Simulation summary

Task: estimate the r2SCAN ΔSCF on r2SCAN+rVV10 geometries result for a surface Hf atom (bonded to 4 O and 2 F, and to N of the adsorbate; 1.0 Å below the adsorbate-free surface's top heavy atom) beside intact adsorbed NH3 on fluorinated monoclinic HfO2(001), with 7.6 bridging F per nm² (coverage 0.95 per nm²) (remark: its lab check passed, but had no case like this; one of several forms of this termination; the surface is metastable, as it has a lower form; its calibration, in a metal, may not carry over; less sure for a transition metal in a compound).
Answer: Hf 4f7/2 binding energy (referenced to the vacuum level of the adsorbate-free surface, calibrated to one measured line) 22.61 eV